Computed values

* HfZrO4 (No. 7), Al on the Hf site, polar orthorhombic phase, Hf and Zr in alternate (001) planes, charge +1, spin 1, about C1 symmetry, nucleus: Zr with 7 O at 2.04 to 2.29 Å, 3.8 Å from the atom with the most spin: DD-PBE0 on HSE06 geometries (remark: a lower, rearranged state exists; the isotropic part lacks core polarization) axial ⁹¹Zr hyperfine coupling b (A∥ = a + 2b) -0.20 MHz
* monoclinic ZrO2, missing Zr atom, charge -3, spin 1/2, about C1 symmetry, nucleus: Zr with 7 O at 2.06 to 2.28 Å, 4.08 Å from the atom with the most spin: HSE06 (remark: this charge is never the stable one; the isotropic part lacks core polarization) axial ⁹¹Zr hyperfine coupling b (A∥ = a + 2b) -2.86 MHz